TiFeO3 in R3c, +2.25% biaxial strain in the (0001) plane; PET-OMat-S (machine-learned potential); energy difference ΔE with respect to the unstrained lattice 9.946 meV atom⁻¹; direction-averaged in-plane stress σip (positive for tension) 6.558 GPa